DFT results

| crystal | system | method | remark | ionization energy [eV] |
|---|---|---|---|---|
| HgGeI$_4$ | freestanding sheet | HSE06 hybrid DFT | - | 6.3 |
| GeSe | freestanding sheet | GGA-PBEsol | - | 4.3 |
| ordered PbSe$_{0.5}$S$_{0.5}$ | freestanding sheet | HSEsol | - | 4.7 |
| ordered Sn$_{0.5}$Ge$_{0.5}$S | freestanding sheet, uniaxial strain of +1.5% in the sheet plane, transverse to the shortest primitive vector, no Poisson relaxation | HSE06@PBE | - | 5.2 |
| Ti$_2$N$_2$FBr | freestanding sheet | GGA-PBEsol | doubtful | 6.5 |
| aluminum selenide (AlSe) | freestanding sheet | LAK | - | 5.3 |
| tungsten sulfide (WS$_2$) | freestanding sheet, fixed WSe$_2$ cell | GGA-PBEsol | - | 5.5 |
| GeSb$_2$SeTe$_3$ | freestanding sheet | GGA-PBEsol | doubtful | 4.7 |